DFT results

| Crystal | System | Functional | Result |
|---|---|---|---|
| interstitial O in the subsurface of Al/Rh-terminated RhAl(110) | 1.3 O atoms/nm², most stable site 2.15 to 4.3 Å deep | rev-vdW-DF2 | vertical position of O above the clean surface's outermost atoms -2.75 angstrom; closest oxygen–aluminum contact distance 1.82 angstrom; closest oxygen–rhodium contact distance 2.03 angstrom; Bader effective charge of O -1.44 e |
| O absorbed interstitially below the stepped Ir(211) surface | 1.4 O atoms/nm², most stable site up to 2.15 Å deep | rev-vdW-DF2 | vertical position of O above the clean surface's outermost atoms -1.96 angstrom; closest oxygen–iridium contact distance 1.99 angstrom; Bader effective charge of O -0.82 e |